We ran rev-vdW-DF2 on solid Fe(phen)2(CNS)2 (molecular crystal, space group Pbcn, 4 formula units per primitive cell) and found that its d_avg(Fe–N) is 2.136 Å, its shortest intermolecular N···H distance is 2.43 Å, its shortest intermolecular S···C distance is 3.23 Å, its shortest intermolecular C···H distance is 2.58 Å and its shortest intermolecular Fe···C distance is 4.20 Å.